Computed values

crystal, symmetry, functional, result
triclinic Ni2PdPt5, #1, r2SCAN, magnetisation 0.40 T; spin polarisation at Fermi level -37 %
orthorhombic Co3Pt2Ga8, #65, r2SCAN, net spin moment (with spin-orbit coupling) 0.06 μB per formula unit
orthorhombic V12GaAs3, #47, r2SCAN, colour CIELAB (L*) 82; colour CIELAB (a*) 1; colour CIELAB (b*) 1; colour CIELAB (C*) 1
monoclinic Mg5GeBr12, #12, r2SCAN+rVV10, electron mass (along b) 0.53 m_e; electron mass (along a) 0.53 m_e; electron mass (normal to the ab plane) 10 m_e
tetragonal Ni6ZnIn, #123, r2SCAN, formation energy -0.06 eV per atom
RbK3In2Br6, C2/m, r2SCAN+rVV10, electron effective mass 0.62 electron masses
La9Sb5O5, P4/n, r2SCAN+rVV10, colour CIELAB (L*) 65; colour CIELAB (a*) -1; colour CIELAB (b*) 1; colour CIELAB (C*) 1
orthorhombic ZrTa2Ru, #71, r2SCAN, colour CIELAB (L*) 82; colour CIELAB (a*) 1; colour CIELAB (b*) 0.00; colour CIELAB (C*) 1